DFT results

r²SCAN on HSE06 geometries gives Ge on Al's site next to Li on Al's site in wurtzite AlN [P63mc] (charge 0, spin 1/2, about Cs symmetry, nucleus: Al with 4 N at 1.89 to 1.90 Å, 2.82 Å from the atom with the most spin) (remark: the isotropic part lacks core polarization) an a_iso(²⁷Al) of 6.51 MHz and a ²⁷Al dipolar hyperfine coupling b (A∥ = a_iso + 2b) of 0.36 MHz.